At the PBEsol level, BaZn₂GeSi (I4mm) shows a density of states within about 0.4 eV of the Fermi energy of 0.193 states/eV per atom. According to v2-sregTM, Hf2Nb2WC5 (R3m) has a density of states within about 0.4 eV of the Fermi energy of 0.286 states/eV per atom. According to HSE06, the (001) surface of Ba4In2O (I41/amd) (15.2 Å film) has an E_vac − EF of 2.5 eV. At the HSE06 level, the (100) surface of Sr₅N₂Se₂ (C2/m) (11.5 Å film) shows a mean distance to the closest neighbouring atom of 2.678 Å, a slab thickness between the outermost nuclei of 9.153 Å and a minimum interatomic distance of 2.450 Å. According to HISS+SOC, the (11-20) surface of CdZn3S2Te2 (P3m1) (4.1 Å film) has a valence band maximum below the vacuum level of 6.5 eV. At the HSE06 level, a neutral As vacancy (VAs) in Pd₅AuAs (P4/mmm) (28-atom cell, from the pure elements) (remark: doubtful: it includes the strain energy of another functional's geometry) shows a defect formation energy of 3.4 eV. At the r2SCAN-L level, Ti-site Ru (RuTi) in gamma-titanium aluminide (12.5% Ru) shows a density of states within about 0.4 eV of the Fermi energy of 0.840 states/eV per atom. According to HSE06, the (010) surface of La₂Mn₂CGe₂ (C2/m) (4.1 Å film) (remark: doubtful) has an E_vac − EF of 3.0 eV.